DFT results

crystal & system & theory & remark & result \\
\hline
hydroxylated monoclinic HfO₂ (-111) facet with 2.3 terminal OH and 2.3 μ-OH groups per nm² & surface O atom (bonded to 3 Hf, and to Mo of the adsorbate; 1.1 Å below the adsorbate-free surface's top heavy atom) beside the adsorbed product of the step O-H* + MoOCl4 → O-MoOCl3* + HCl, adsorbed at an areal density of 0.76/nm² & HSE06 ΔSCF on r²SCAN+rVV10 geometries & its lab check passed, but had no case like this; the product may have lower forms & O 1s binding energy (referenced to the vacuum level of the adsorbate-free surface, calibrated to one measured line) 535.27 eV; O 1s core-level shift with respect to the substrate line 0.07 eV \\
α-cristobalite SiO₂(101) slab with single (Q3) silanols at a coverage of 4.9 nm⁻² & O atom (in H3O3Si; bonded to O and Si) of the adsorbed product of the step O-SiH3* + O3 → O-SiH2(OOOH)* (earlier: SiH3(NiPr2) binds at O-H and loses NiPr2 as HNiPr2), adsorbed at an areal density of 0.61/nm² & PBEsol ΔSCF on r²SCAN+rVV10 geometries & its lab check passed, but had no case like this; the product may have lower forms & O 1s binding energy (referenced to the vacuum level of the adsorbate-free surface, calibrated to one measured line) 538.81 eV; O 1s core-level shift with respect to the substrate line 0.87 eV \\
bare amorphous InGaZnO₄ substrate & O atom (bonded to C, and to Zn of the surface) of intact adsorbed dicobalt hexacarbonyl tert-butylacetylene, adsorbed at an areal density of 0.86/nm² & HSE06 ΔSCF on r²SCAN+rVV10 geometries & its lab check passed, but had no case like this; one small patch, and a learned potential made the glass & O 1s binding energy (referenced to the vacuum level of the adsorbate-free surface, calibrated to one measured line) 539.69 eV; O 1s core-level shift with respect to the substrate line 3.65 eV \\
Cl/Si(100)-(2×1) (1 ML, one Cl per dimer atom) & O atom (in Cl2MoO2; bonded to Mo) of reacted MoO2Cl2 (turned into Cl3MoO2 (with Cl from the slab, on Si)), adsorbed at an areal density of 0.85/nm² & PBEsol ΔSCF on r²SCAN+rVV10 geometries & its lab check passed, but had no case like this; other products may be lower; less sure, as electrons probably drifted into a level that the hole pulls down & O 1s binding energy (referenced to the vacuum level of the adsorbate-free surface, calibrated to one measured line) 536.74 eV \\
amorphous Al₂O₃ surface with F at an areal density of 7.2 atoms/nm² & surface O atom (bonded to Al, and to W of the adsorbate; level with the adsorbate-free surface's top heavy atom) beside intact adsorbed WF6, adsorbed at an areal density of 0.90/nm² & HSE06 ΔSCF on r²SCAN+rVV10 geometries & its lab check passed, but had no case like this; one small patch, and a learned potential made the glass; the surface is metastable, as it has a lower form; a bond of the surface opens; less sure, as electrons probably drifted into a level that the hole pulls down & O 1s binding energy (referenced to the vacuum level of the adsorbate-free surface, calibrated to one measured line) 539.10 eV; O 1s core-level shift with respect to the substrate line 1.39 eV \\
non-crystalline HfO₂ confined between the (001) faces of two TiN electrodes & O atom (bonded to 3 Hf at 2.07 to 2.18 Å; 4.1 Å into the amorphous HfO2 from the electrode's outer plane) in a stack & LAK ΔSCF on r²SCAN geometries & atoms' shifts narrowly missed their lab check; one small model of the interface; the stack has a lower, rebuilt form; the oxide's binding energies are probably too high & O 1s binding energy relative to the Fermi level, calibrated to one measured line 531.23 eV \\
hydroxylated anatase TiO₂(001) surface (4.7 terminal OH/nm²) & surface O atom (bonded to Ti, and to Si of the adsorbate; accepting an H bond from O; 0.1 Å above the adsorbate-free surface's top heavy atom) beside the adsorbed product of the step O-H* + SiMe3(NMe2) → O-SiMe3* + HNMe2, adsorbed at an areal density of 0.78/nm² & HSE06 ΔSCF on r²SCAN+rVV10 geometries & its lab check passed, but had no case like this; the real surface's full reconstruction is left out; the product may have lower forms & O 1s binding energy (referenced to the vacuum level of the adsorbate-free surface, calibrated to one measured line) 536.29 eV; O 1s core-level shift with respect to the substrate line 0.53 eV \\
Mo(110), with half a layer of O in threefold hollows (2×1) & surface O atom (bonded to 3 Mo, and to Zr of the adsorbate; 0.1 Å above the adsorbate-free surface's top heavy atom; one of 2 alike) beside intact adsorbed Zr(NMe2)4, coverage 0.89 per nm² & r²SCAN ΔSCF on r²SCAN+rVV10 geometries & its lab check passed, but had no case like this; partly dissociated, with a bond stretched by over 18% & O 1s binding energy (referenced to the Fermi level, calibrated to one measured line) 530.69 eV \\
hydroxylated monoclinic ZrO₂(-111) surface (4.5 bridging OH/nm²) & surface O atom (bonded to H and Zr, and to Hf of the adsorbate; 0.4 Å above the adsorbate-free surface's top heavy atom) beside the adsorbed product of the step O-H* + HfCl4 → O-HfCl3* + HCl, adsorbed at an areal density of 0.75/nm² & PBEsol ΔSCF on r²SCAN+rVV10 geometries & its lab check passed, but had no case like this; the product may have lower forms & O 1s binding energy (referenced to the vacuum level of the adsorbate-free surface, calibrated to one measured line) 536.56 eV; O 1s core-level shift with respect to the substrate line 1.73 eV \\
bare, unpassivated (100) TiN & O atom (bonded to Mo, and to Ti of the surface; one of 2 alike) of intact adsorbed MoO2Cl2, adsorbed at an areal density of 0.86/nm² & r²SCAN ΔSCF on r²SCAN+rVV10 geometries & its lab check passed, but had no case like this & O 1s binding energy (referenced to the Fermi level, calibrated to one measured line) 529.84 eV \\
pristine CoSi₂(111) terminated by a complete Si–Co–Si triple layer & O atom (bonded to C; one of 5 alike) of intact adsorbed Mo(CO)6, adsorbed at an areal density of 0.91/nm² & r²SCAN ΔSCF on r²SCAN+rVV10 geometries & its lab check passed, but had no case like this; at best metastable, as a reacted form is lower & O 1s binding energy (referenced to the Fermi level, calibrated to one measured line) 533.31 eV \\
clean Ru(0001) & O atom (in C5H7O2; bonded to C, and to Ru of the surface; O-C 1.25 Å, O-surface Ru 2.13 Å) of the adsorbed product of the step Cu(acac)2 → Cu(acac)* + acac*, adsorbed at an areal density of 0.99/nm² & RPBE ΔSCF on r²SCAN+rVV10 geometries & its lab check passed, but had no case like this; the product may have lower forms & O 1s binding energy (referenced to the Fermi level, calibrated to one measured line) 531.22 eV \\